First-principles data

Calculations on TlInF6 (space group R-3, No. 148) (fixed BiInF6 cell) with DFT-PBEsol yield a bulk modulus K of 12 GPa.